Calculated properties

DFT (LDA) predicts that galena (PbS) (space group Fm-3m) (+1.5% uniaxial strain along [001]) has a minimum optical phonon frequency ω_min at the Γ point (imaginary modes negative) of 49.30 cm-1. MEAM (force field) gives 2H-aluminium nitride (+2.4% biaxial strain in the (11-20) plane, other dimensions held) a minimum optical phonon frequency ω_min at the Γ point (imaginary modes negative) of 185.2 cm-1. DFT (PBEsol) gives Pb3SnO (space group Pm-3m) a minimum optical phonon frequency ω_min at the Γ point (imaginary modes negative) of 31.65 cm-1. DFT (PBEsol) predicts that Nb₂CuAl (space group Pmmm) (+2% biaxial strain in the (001) plane) has a minimum optical phonon frequency ω_min at the Γ point (imaginary modes negative) of 98.45 cm-1. DFT (PBE) gives NbAl₅ (space group P6₃22) (+1.6% uniaxial strain along [0001]) a minimum optical phonon frequency ω_min at the Γ point (imaginary modes negative) of 111.6 cm-1. rev-vdW-DF2 predicts that hexagonal boron nitride (at 2 GPa) has a minimum optical phonon frequency ω_min at the Γ point (imaginary modes negative) of 45.54 cm-1. PET-OMat-S+D3(BJ) (machine-learned potential) predicts that W₃MoSe₄Te₄ (space group Pmm2) has a minimum optical phonon frequency ω_min at the Γ point (imaginary modes negative) of 22.02 cm-1. PET-OMAD-S (machine-learned potential) gives CuIn2Sn2 (space group I4/mmm) a minimum optical phonon frequency ω_min at the Γ point (imaginary modes negative) of 18.23 cm-1.